Simulation summary

formula; space group; method; real part of the dielectric function at 633 nm; imaginary part of the dielectric function at 633 nm
hexagonal intermetallic ScCu2Zn; No. 194; r²SCAN; -1.0; 11
orthorhombic nickel gallium germanide Ni4GaGe; No. 26; r²SCAN; -5.7; 17
orthorhombic intermetallic VW3Mo2; No. 65; r²SCAN; -1.1; 27
Ba2Pd3CuSn4; P-4m2; r²SCAN; -8.5; 11
Sr5Ag2N; Fmmm; r2SCAN+rVV10; -2.0; 5.0
orthorhombic intermetallic Y6Rh5Zn; No. 71; r²SCAN; -5.4; 9.0
orthorhombic yttrium ruthenium selenide Y4RuSe3; No. 65; r²SCAN; 10; 6.2
orthorhombic intermetallic LaPd; No. 62; r²SCAN; -1.3; 20
tetragonal intermetallic PdAu4Zn5; No. 123; r²SCAN; -13; 5.3
Ba2MgAu4Si3; P-4m2; r²SCAN; 0.11; 17
cubic intermetallic Zr2MoIr; No. 225; r²SCAN; 3.0; 25
tetragonal intermetallic Ti5RhPt2; No. 115; r²SCAN; 0.53; 25
TmRh3B2; P6/mmm; r²SCAN; -1.7; 16
orthorhombic Zr3SbN; No. 63; r²SCAN; -2.7; 20
orthorhombic intermetallic BaPd3In5; No. 63; r²SCAN; -8.1; 11
hexagonal intermetallic BaPd2Al; No. 194; r²SCAN; -3.2; 7.0
orthorhombic intermetallic Ba4Pt3Au; No. 25; r²SCAN; 8.2; 13
tetragonal intermetallic MgRh3Zn2; No. 123; r²SCAN; -2.1; 10
cubic intermetallic HfTiMnRh; No. 216; r²SCAN; 9.6; 31
MnCoPdAl; F-43m; r²SCAN; 7.3; 22
monoclinic scandium carbide Sc4C7; No. 14; r²SCAN; 12; 15
tetragonal magnesium palladium boride MgPd3B; No. 127; r²SCAN; -6.0; 21
rhombohedral Zr8C3ON3; No. 166; r²SCAN; -6.9; 14
tetragonal lanthanum aluminum antimonide La2AlSb4; No. 115; r2SCAN+rVV10; 10; 10
alpha-Ta2C; -; r²SCAN; 4.8; 20
orthorhombic Hf3CP; No. 63; r²SCAN; 1.4; 19
cubic intermetallic SrBe13; No. 226; r²SCAN; 0.98; 21
orthorhombic intermetallic ZrPt6Cu5; No. 65; r²SCAN; -2.8; 20
orthorhombic intermetallic Hf3Cu4Ga4; No. 71; r²SCAN; 2.2; 20
orthorhombic lanthanum iridium aluminum boride LaIr2AlB; No. 63; r²SCAN; 1.1; 16
orthorhombic lanthanum gold silicide LaAu4Si2; No. 65; r²SCAN; -2.1; 15
tetragonal Sc3As2Te; No. 139; r²SCAN; 8.3; 8.8